Substitutional antimony on the selenium site (site 6 of 7) in Ti$_{2}$Pt$_{2}$SSe$_{7}$ (space group P3m1, No. 156) (1 in 21) was studied in PET-MAD-S 1.6 (machine-learned potential) (remark: doubtful: it includes the strain energy of another functional's geometry), where its energy of substitution equals 2.1 eV.